Simulation summary

Q: What does r2SCAN, with independent particles give for Ge3 Sc10 Te3 [P6̄2m, hexagonal]?
A: The 365 nm k value of the film is 2.12 and the film refractive index at 365 nm is 2.41.

Task: estimate the r2SCAN, with independent particles result for Al3 C5 Hf3 [P6₃/mmc, hexagonal].
Answer: 365 nm k value of the film 1.25 and film refractive index at 365 nm 3.09

Q: What does r2SCAN, with independent particles give for Hf2Se3 [Cc]?
A: The 365 nm k value of the film is 1.07 and the film refractive index at 365 nm is 2.40.

Q: What does r2SCAN+rVV10, with independent particles give for Pr2BiN [P4/nmm]?
A: The 365 nm k value of the film is 1.90 and the film refractive index at 365 nm is 2.97.

Task: estimate the r2SCAN, with independent particles result for spinel trinickel tetrasulfide.
Answer: 365 nm k value of the film 2.34 and film refractive index at 365 nm 1.71

Task: estimate the r2SCAN, with independent particles result for Rh3 Y7 [P6₃mc, hexagonal].
Answer: 365 nm k value of the film 2.78 and film refractive index at 365 nm 2.11

Task: estimate the r2SCAN, with independent particles result for Hf2 N2 Ni1 [P3̄m1, trigonal].
Answer: 365 nm k value of the film 2.11 and film refractive index at 365 nm 2.18

Q: What does r2SCAN, with independent particles give for Al3 Mn1 [I4/mmm, tetragonal]?
A: The 365 nm k value of the film is 3.38 and the film refractive index at 365 nm is 2.70.

Q: What does r2SCAN with the gap of HSE06, with independent particles give for Ga1 In3 O6 [R3̄, rhombohedral]?
A: The 365 nm k value of the film is 0.01 and the film refractive index at 365 nm is 2.18.

Q: What does r2SCAN with the gap of HSE06, with independent particles give for scandium disilicate [P2₁/c, monoclinic]?
A: The 365 nm k value of the film is 0.00 and the film refractive index at 365 nm is 1.82.

Task: estimate the r2SCAN+U with the gap of HSE06, with independent particles result for Ni4 O8 Sr1 [R3̄m, rhombohedral].
Answer: 365 nm k value of the film 0.79 and film refractive index at 365 nm 3.32

Q: What does r2SCAN, with independent particles give for Mn3 Ta5 [P4/mmm, tetragonal]?
A: The 365 nm k value of the film is 3.67 and the film refractive index at 365 nm is 2.83.

Task: estimate the r2SCAN, with independent particles result for Pt1 Ru1 Tb2 [P4/mmm, tetragonal].
Answer: 365 nm k value of the film 2.20 and film refractive index at 365 nm 2.39

Task: estimate the r2SCAN, with independent particles result for GdTaB4 [Pbam].
Answer: 365 nm k value of the film 2.22 and film refractive index at 365 nm 2.80

Q: What does r2SCAN+U, with independent particles give for Bi2 Fe1 O6 [P312, trigonal]?
A: The 365 nm k value of the film is 1.07 and the film refractive index at 365 nm is 2.48.

Task: estimate the r2SCAN, with independent particles result for strontium hexaboride [Pm3̄m, cubic].
Answer: 365 nm k value of the film 1.00 and film refractive index at 365 nm 3.24

Q: What does r2SCAN with the gap of HSE06, with independent particles give for Li4 Mn1 Se7 Sn2 [Cc, monoclinic]?
A: The 365 nm k value of the film is 0.44 and the film refractive index at 365 nm is 2.68.

Q: What does r2SCAN, with independent particles give for D03 Fe₃Ga?
A: The 365 nm k value of the film is 2.81 and the film refractive index at 365 nm is 2.17.

Q: What does r2SCAN, with independent particles give for Pd2 Sn1 Sr2 [Fdd2, orthorhombic]?
A: The 365 nm k value of the film is 1.97 and the film refractive index at 365 nm is 1.61.

Q: What does r2SCAN, with independent particles give for Ca1 In3 La2 [P4/mmm, tetragonal]?
A: The 365 nm k value of the film is 2.64 and the film refractive index at 365 nm is 1.64.

Task: estimate the r2SCAN, with independent particles result for Hf5 Mn1 Zn4 [P4/mmm, tetragonal].
Answer: 365 nm k value of the film 2.95 and film refractive index at 365 nm 2.79

Q: What does r2SCAN+rVV10 with the gap of HSE06, with independent particles give for Be1 Li1 Rb1 Te2 [I4̄m2, tetragonal]?
A: The 365 nm k value of the film is 0.16 and the film refractive index at 365 nm is 2.86.

Task: estimate the r2SCAN, with independent particles result for Al2 Mg1 Zr1 [P4/mmm, tetragonal].
Answer: 365 nm k value of the film 2.71 and film refractive index at 365 nm 2.66

Task: estimate the r2SCAN, with independent particles result for Cu1 La1 Rh1 [Imma, orthorhombic].
Answer: 365 nm k value of the film 3.06 and film refractive index at 365 nm 2.63